Calculated properties

Formula  System  Theory  Remark  Radius of the largest interstitial hole, to the nearest nucleus [Å]
Σ57 (227)[1-10] symmetric tilt grain boundary in CsCl-type RhAl  -  DFT (r2SCAN)  -  2.15
asymmetric 50.1° grain boundary (2 -3 0)/(-2 8 -7) (Σ39) in L12 Ni3Si  -  DFT (r2SCAN)  -  1.96
Σ3 (112)[1-10] symmetric tilt grain boundary in diamond-cubic Si  -  DFT (r2SCAN)  a lower structure may exist  3.09
(113) twin boundary in C54 TiSi2  conventional cell with a the shortest and c the longest edge  DFT (r2SCAN)  -  2.13
symmetric [1-100] tilt GB on the (11-26) plane in hcp Zr  -  DFT (r2SCAN)  r2SCAN puts another bulk phase lower; a lower structure may exist; may depend on the cell's size  2.38
symmetric [1-210] tilt GB on the (10-13) plane in hcp Ru  -  DFT (r2SCAN)  -  2.06
Σ9 (114)[1-10] symmetric tilt grain boundary in rock-salt TaC  -  DFT (r2SCAN)  -  2.09
(213) twin boundary in θ-CuAl2  -  DFT (r2SCAN)  may depend on the cell's size  2.19